According to r2SCAN+rVV10, GeTe3 (011) [P1] has a surface energy per unit area of 0.3 J m⁻².
At the r²SCAN level, the (100) surface of rock-salt ThC [Fm-3m] shows a surface energy per unit area of 0.9 J m⁻².
At the r²SCAN level, the (010) surface of Nb4As3 [Cmcm] shows a surface energy per unit area of 1.4 J m⁻².
At the r²SCAN level, a (010)-oriented surface of Nb5GaC2 (niobium gallium carbide) [Immm] shows a surface energy per unit area of 2.3 J m⁻².
According to r²SCAN, a (02-21)-oriented surface of HfNi6Si4 (hafnium nickel silicide) [R-3m] has a surface energy per unit area of 1.9 J m⁻².
At the r2SCAN+rVV10 level, In32SiP31 (110) [P-43m] shows a surface energy per unit area of 0.8 J m⁻².
According to r²SCAN, Y(TeO3)F (001) [P21/m] has a surface energy per unit area of 0.6 J m⁻².
At the r²SCAN level, Ba3O2Br (11-1) [P21/m] shows a surface energy per unit area of 0.3 J m⁻².